Computed values

When Hf4C2BiP in P-6m2, no. 187 is calculated with DFT (r2SCAN), the spectral reflectance R(λ) at 450 nm is 47 %, the spectral reflectance R(λ) at 550 nm is 57 %, the spectral reflectance R(λ) at 633 nm is 56 % and the spectral reflectance R(λ) at 650 nm is 57 %.
We ran DFT (r2SCAN) on Mg2PtAg in Pmmm, no. 47 and found that its spectral reflectance R(λ) at 450 nm is 66 %, its spectral reflectance R(λ) at 550 nm is 70 %, its spectral reflectance R(λ) at 633 nm is 77 % and its spectral reflectance R(λ) at 650 nm is 78 %.
When MnRh4Ga5 in P4/mmm, no. 123 is calculated with DFT (r2SCAN), the spectral reflectance R(λ) at 450 nm is 47 %, the spectral reflectance R(λ) at 550 nm is 46 %, the spectral reflectance R(λ) at 633 nm is 48 % and the spectral reflectance R(λ) at 650 nm is 49 %.
We ran r2SCAN+rVV10 on Ag2BiGeTe4 in I-42m and found that its spectral reflectance R(λ) at 450 nm is 37 %, its spectral reflectance R(λ) at 550 nm is 32 %, its spectral reflectance R(λ) at 633 nm is 34 % and its spectral reflectance R(λ) at 650 nm is 35 %.
We ran DFT (r2SCAN) on TiCoPtZn in F-43m, no. 216 and found that its spectral reflectance R(λ) at 450 nm is 56 %, its spectral reflectance R(λ) at 550 nm is 55 %, its spectral reflectance R(λ) at 633 nm is 53 % and its spectral reflectance R(λ) at 650 nm is 53 %.
When HfAu4 in I4/m, no. 87 is calculated with DFT (r2SCAN), the spectral reflectance R(λ) at 450 nm is 51 %, the spectral reflectance R(λ) at 550 nm is 56 %, the spectral reflectance R(λ) at 633 nm is 61 % and the spectral reflectance R(λ) at 650 nm is 62 %.
We ran DFT (r2SCAN) on Mg5PdPb in P4/mmm and found that its spectral reflectance R(λ) at 450 nm is 73 %, its spectral reflectance R(λ) at 550 nm is 71 %, its spectral reflectance R(λ) at 633 nm is 70 % and its spectral reflectance R(λ) at 650 nm is 69 %.
We ran DFT (r2SCAN) on RhIrP in F-43m, no. 216 and found that its spectral reflectance R(λ) at 450 nm is 52 %, its spectral reflectance R(λ) at 550 nm is 47 %, its spectral reflectance R(λ) at 633 nm is 45 % and its spectral reflectance R(λ) at 650 nm is 45 %.
We ran DFT (r2SCAN) on Ti4WPd3 in P4/mmm, no. 123 and found that its spectral reflectance R(λ) at 450 nm is 45 %, its spectral reflectance R(λ) at 550 nm is 53 %, its spectral reflectance R(λ) at 633 nm is 56 % and its spectral reflectance R(λ) at 650 nm is 56 %.
We ran DFT (r2SCAN) on SrPtAuAl5 in Imm2, no. 44 and found that its spectral reflectance R(λ) at 450 nm is 60 %, its spectral reflectance R(λ) at 550 nm is 55 %, its spectral reflectance R(λ) at 633 nm is 52 % and its spectral reflectance R(λ) at 650 nm is 51 %.
When Sc4RhAl3 in P4/mmm, no. 123 is calculated with DFT (r2SCAN), the spectral reflectance R(λ) at 450 nm is 49 %, the spectral reflectance R(λ) at 550 nm is 58 %, the spectral reflectance R(λ) at 633 nm is 60 % and the spectral reflectance R(λ) at 650 nm is 60 %.
We ran r2SCAN+rVV10 on CoAuTe4 in C2/m, no. 12 and found that its spectral reflectance R(λ) at 450 nm is 57 %, its spectral reflectance R(λ) at 550 nm is 63 %, its spectral reflectance R(λ) at 633 nm is 65 % and its spectral reflectance R(λ) at 650 nm is 65 %.
When CmRhIr in Imma, no. 74 is calculated with DFT (r2SCAN), the spectral reflectance R(λ) at 450 nm is 58 %, the spectral reflectance R(λ) at 550 nm is 63 %, the spectral reflectance R(λ) at 633 nm is 67 % and the spectral reflectance R(λ) at 650 nm is 67 %.
When La3BiTe2 in Immm, no. 71 is calculated with r2SCAN+rVV10, the spectral reflectance R(λ) at 450 nm is 30 %, the spectral reflectance R(λ) at 550 nm is 26 %, the spectral reflectance R(λ) at 633 nm is 26 % and the spectral reflectance R(λ) at 650 nm is 26 %.
When SmNiGe in Pnma is calculated with DFT (r2SCAN), the spectral reflectance R(λ) at 450 nm is 42 %, the spectral reflectance R(λ) at 550 nm is 42 %, the spectral reflectance R(λ) at 633 nm is 43 % and the spectral reflectance R(λ) at 650 nm is 44 %.
When BaSrZn in I4mm, no. 107 is calculated with DFT (r2SCAN), the spectral reflectance R(λ) at 450 nm is 47 %, the spectral reflectance R(λ) at 550 nm is 64 %, the spectral reflectance R(λ) at 633 nm is 64 % and the spectral reflectance R(λ) at 650 nm is 62 %.
When PtPS in P2_13, no. 198 is calculated with DFT (r2SCAN), the spectral reflectance R(λ) at 450 nm is 35 %, the spectral reflectance R(λ) at 550 nm is 30 %, the spectral reflectance R(λ) at 633 nm is 17 % and the spectral reflectance R(λ) at 650 nm is 20 %.
We ran DFT (r2SCAN) on Pt2CuAu in C2/m, no. 12 and found that its spectral reflectance R(λ) at 450 nm is 59 %, its spectral reflectance R(λ) at 550 nm is 65 %, its spectral reflectance R(λ) at 633 nm is 67 % and its spectral reflectance R(λ) at 650 nm is 68 %.
We ran DFT (r2SCAN) on Hf2Si in I4/mcm and found that its spectral reflectance R(λ) at 450 nm is 45 %, its spectral reflectance R(λ) at 550 nm is 48 %, its spectral reflectance R(λ) at 633 nm is 49 % and its spectral reflectance R(λ) at 650 nm is 49 %.
We ran DFT (r2SCAN) on Ti4GaAs in P4/mcc, no. 124 and found that its spectral reflectance R(λ) at 450 nm is 49 %, its spectral reflectance R(λ) at 550 nm is 53 %, its spectral reflectance R(λ) at 633 nm is 56 % and its spectral reflectance R(λ) at 650 nm is 56 %.
We ran DFT (r2SCAN) on CaNiZn2 in Cmcm, no. 63 and found that its spectral reflectance R(λ) at 450 nm is 56 %, its spectral reflectance R(λ) at 550 nm is 61 %, its spectral reflectance R(λ) at 633 nm is 63 % and its spectral reflectance R(λ) at 650 nm is 64 %.
We ran DFT (r2SCAN) on LaRh5SnP2 in P4/mmm, no. 123 and found that its spectral reflectance R(λ) at 450 nm is 52 %, its spectral reflectance R(λ) at 550 nm is 50 %, its spectral reflectance R(λ) at 633 nm is 48 % and its spectral reflectance R(λ) at 650 nm is 49 %.
We ran DFT (r2SCAN) on Mg2Ag2Al in C2/c and found that its spectral reflectance R(λ) at 450 nm is 76 %, its spectral reflectance R(λ) at 550 nm is 68 %, its spectral reflectance R(λ) at 633 nm is 66 % and its spectral reflectance R(λ) at 650 nm is 65 %.
We ran DFT (r2SCAN) on La3Ni2Sn3 in Cmcm, no. 63 and found that its spectral reflectance R(λ) at 450 nm is 49 %, its spectral reflectance R(λ) at 550 nm is 47 %, its spectral reflectance R(λ) at 633 nm is 48 % and its spectral reflectance R(λ) at 650 nm is 48 %.
When Ti3Nb2B6 in Cmmm, no. 65 is calculated with DFT (r2SCAN), the spectral reflectance R(λ) at 450 nm is 47 %, the spectral reflectance R(λ) at 550 nm is 48 %, the spectral reflectance R(λ) at 633 nm is 48 % and the spectral reflectance R(λ) at 650 nm is 48 %.
When Ba3Pd8Bi in R3m, no. 160 is calculated with DFT (r2SCAN), the spectral reflectance R(λ) at 450 nm is 47 %, the spectral reflectance R(λ) at 550 nm is 47 %, the spectral reflectance R(λ) at 633 nm is 48 % and the spectral reflectance R(λ) at 650 nm is 48 %.
We ran DFT (r2SCAN) on Y2FeAlC in P4/mmm, no. 123 and found that its spectral reflectance R(λ) at 450 nm is 50 %, its spectral reflectance R(λ) at 550 nm is 56 %, its spectral reflectance R(λ) at 633 nm is 51 % and its spectral reflectance R(λ) at 650 nm is 50 %.
When La2Pd4Sn3Ge in P-4m2 is calculated with DFT (r2SCAN), the spectral reflectance R(λ) at 450 nm is 32 %, the spectral reflectance R(λ) at 550 nm is 53 %, the spectral reflectance R(λ) at 633 nm is 55 % and the spectral reflectance R(λ) at 650 nm is 56 %.
When La2Pd5Ag in I4/mmm, no. 139 is calculated with DFT (r2SCAN), the spectral reflectance R(λ) at 450 nm is 48 %, the spectral reflectance R(λ) at 550 nm is 52 %, the spectral reflectance R(λ) at 633 nm is 50 % and the spectral reflectance R(λ) at 650 nm is 49 %.
We ran DFT (r2SCAN) on Ru4PtGa5 in P4/mmm, no. 123 and found that its spectral reflectance R(λ) at 450 nm is 46 %, its spectral reflectance R(λ) at 550 nm is 40 %, its spectral reflectance R(λ) at 633 nm is 36 % and its spectral reflectance R(λ) at 650 nm is 36 %.
When Rh4Zn in I4/m, no. 87 is calculated with DFT (r2SCAN), the spectral reflectance R(λ) at 450 nm is 73 %, the spectral reflectance R(λ) at 550 nm is 76 %, the spectral reflectance R(λ) at 633 nm is 77 % and the spectral reflectance R(λ) at 650 nm is 77 %.
We ran r2SCAN+rVV10 on Y3As2 in P-3m1 and found that its spectral reflectance R(λ) at 450 nm is 32 %, its spectral reflectance R(λ) at 550 nm is 36 %, its spectral reflectance R(λ) at 633 nm is 40 % and its spectral reflectance R(λ) at 650 nm is 40 %.